DFT results

We ran r2SCAN meta-GGA on substitutional oxygen on the sulfur site next to substitutional tantalum on the molybdenum site in 2H-MoS2 (P6_3/mmc) (2H structure, lattice parameters fixed at measured values, net charge -1) (remark: such values missed their lab check, which had only other elements) and found that its initial-state ΔBE(S 2p) vs. defect-free crystal (single atom at r = 2.4 Å from defect center) is -0.75 eV, its initial-state contribution to the Mo 3d XPS binding-energy shift from the pristine crystal, averaged over 2 atoms 2.4 Å from the defect centre is -0.27 eV, its initial-state contribution to the S 2p XPS binding-energy shift from the pristine crystal, averaged over 2 atoms 2.7 Å from the defect centre is -0.73 eV, its initial-state contribution to the S 2p XPS binding-energy shift from the pristine crystal, averaged over 2 atoms 3.2 Å from the defect centre is -0.69 eV, its initial-state contribution to the Mo 3d XPS binding-energy shift from the pristine crystal, averaged over 2 atoms 3.4 Å from the defect centre is -0.49 eV and its initial-state contribution to the S 2p XPS binding-energy shift from the pristine crystal, averaged over 2 atoms 3.4 Å from the defect centre is -0.43 eV.
We ran r2SCAN meta-GGA on substitutional chlorine on the sulfur site next to substitutional molybdenum on the tungsten site in 2H-WS2 (2H structure, lattice parameters fixed at measured values, net charge +1) (remark: such values missed their lab check, which had only other elements) and found that its initial-state contribution to the S 2p XPS binding-energy shift from the pristine crystal, averaged over 4 atoms 4.1 Å from the defect centre is 0.47 eV and its initial-state contribution to the S 2p XPS binding-energy shift from the pristine crystal, averaged over 2 atoms 4.6 Å from the defect centre is 0.49 eV.